Simulation summary

[MEAM (force field)] (001) Cu2Pt surface [Immm, #71], 11.9-Å-thick slab: E_surf = 1.30 J m-2
[Vashishta (force field)] zinc-blende InP [F-43m], (110) surface, 22.9 Å film: E_surf = 0.60 J m-2; vs lab value: surface energy 0.86 J/m² (single crystal, (110) face, indentation bend fracture)
[PBE] (11-20) ordered Ta0.5Nb0.5C surface [R-3m, #166], 4.7-Å-thick slab (remark: doubtful: it includes the strain energy of another functional's geometry): E_surf = 3.35 J m-2
[PBE] (100) GaIn4P2As3 surface [Imm2, #44], 4.2-Å-thick slab: E_surf = 0.41 J m-2
[PBE] (10-10) hcp platinum surface, 9.6-Å-thick slab: E_surf = 1.08 J m-2; vs lab value: Pt (Fm-3m): mean surface energy 2.28 J/m² (solid at melting point)
[WC] (001) NaCl-type yttrium bismuthide surface, 18.7-Å-thick slab (remark: doubtful: it includes the strain energy of another functional's geometry): E_surf = 0.59 J m-2
[PET-OMat-S (machine-learned potential)] (110) Al2CuAg surface [P4mm, #99], 9.9-Å-thick slab: E_surf = 0.99 J m-2
[PW91] (001) rock-salt lead(II) selenide surface, 12.2-Å-thick slab: E_surf = 0.17 J m-2